1. Mg3Pt2Al4 (C2/m), on the lattice of Mg3Pt2Ga4: BEEF-vdW density of states within about 0.2 eV of the Fermi level 0.305 states/eV per atom
2. Sc2MnCuAl4 (Amm2): DFT-PBEsol density of states within about 0.2 eV of the Fermi level 0.662 states/eV per atom, spin polarisation near the Fermi level -28.11 %, largest spin moment on one atom 1.992 μB
3. C3SiVW (P3m1, no. 156): DFT-HSE06 density of states within about 0.2 eV of the Fermi level 0.270 states/eV per atom
4. Cr3Sn (Pm-3n, no. 223): DFT-PBEsol density of states within about 0.2 eV of the Fermi level 0.966 states/eV per atom
5. Co2NbRu (Amm2, no. 38): r²SCAN-L density of states within about 0.2 eV of the Fermi level 1.055 states/eV per atom
6. Al3Cu3Ir2 (P3m1, no. 156), (0001) biaxial strain, ε = +1%: DFT (LDA) density of states within about 0.2 eV of the Fermi level 0.309 states/eV per atom
7. Ta5W3 (R32): OFR2 density of states within about 0.2 eV of the Fermi level 1.048 states/eV per atom
8. B2Ni2PdRu (Fmm2, no. 42), (010) biaxial strain, ε = -2.4%: OFR2 (remark: doubtful: the average over energy may be far from the value at the Fermi level itself, and can even change the other way) density of states within about 0.2 eV of the Fermi level 0.437 states/eV per atom
9. BiSc5 (Cmmm, no. 65): DFT-HSE06 density of states within about 0.2 eV of the Fermi level 1.079 states/eV per atom
10. YPd4Cu2Si (R-3m): DFT (LDA) density of states within about 0.2 eV of the Fermi level 0.470 states/eV per atom
11. PtCuAl6 (P-6m2): DFT-r2SCAN density of states within about 0.2 eV of the Fermi level 0.375 states/eV per atom
12. Hf2CoAl3 (Cmmm), on the lattice of Ti2CoAl3: PBEsol+SOC density of states within about 0.2 eV of the Fermi level 0.719 states/eV per atom